First-principles data

* GaZnNO (Pmc21): HSE06 formation energy per atom -1.04 eV atom⁻¹
* (1 0 0)-oriented Co2LaP2 surface (P4/nmm), film 6.0 angstroms in thickness: SOGGA (remark: doubtful: it includes the strain energy of another functional's geometry) surface formation energy 1.70 J/m²
* PbGa20N9P12 (Cm): revTPSS calculated HOMO-LUMO gap 0.000 eV
* AuKCl2 (P63/mmc): PBEsol mean atomic volume 37.5 Å³ per atom
* (1 0 0)-oriented SrBa2Ge6 surface (Immm), film 9.3 angstroms in thickness: GAM density of electronic states g(E) within roughly 0.2 eV on either side of the Fermi level 0.386 states/eV per atom
* Ti2MoGe6 (C222), (001) surface, 20.1 Å film: HSE06 workfunction 3.97 eV
* chalcopyrite MgSiP2 (I-42d), Ir substituting for Mg, 1 out of 10: vdW-DF-cx (remark: doubtful: it includes the strain energy of another functional's geometry) substitution energy 2.19 eV
* Sn2ZrS6 (P-31m): GW (G0W0@PBE) calculated direct band gap 1.737 eV
* Fe2UP2 (I4/mmm), Mn substituting for Fe, 1 out of 10: PBEsol length of lattice vector a 3.769 Å, lattice constant c 9.174 Å, mean dopant-site bond length (CN = 4) 2.214 Å, relative change in volume per atom 0.228 %
* (0 1 0)-oriented NiRuMo surface (P21/m), film 8.4 angstroms in thickness: PET-OMat-S (machine-learned potential) surface formation energy 2.37 J/m²
* (11-20)-oriented ordered Mg0.5Cd0.25Zn0.25O surface (P3m1), film 5.0 angstroms in thickness: PBEsol surface formation energy 1.11 J/m²
* Sc6IrAs2 (P-62m): r²SCAN formation energy per atom -1.02 eV atom⁻¹
* AlTa2HfC2 (P63/mmc): vdW-DF-cx density of electronic states g(E) within roughly 0.4 eV on either side of the Fermi level 0.279 states/eV per atom
* MnFePd3Ni3 (P4mm), Ag substituting for Mn, 1 in 4: PET-OMat-S (machine-learned potential) substitution energy 0.91 eV
* SnPb3S4 (P-1), neutral antisite Pb on the Sn sublattice, 32-atom supercell, referenced to the pure elements: r²SCAN energy of formation -0.59 eV
* AgPd4 (R-3m), neutral Pd-site vacancy (next to 3 Ag and 9 Pd), palladium-rich, 35 atoms/cell: MS0 (remark: doubtful: it includes the strain energy of another functional's geometry) energy of formation 1.37 eV